Y2Pt3RhAl2 in P3m1 by PBEsol (remark: without LO-TO splitting) → highest Γ-point phonon frequency 309 cm^-1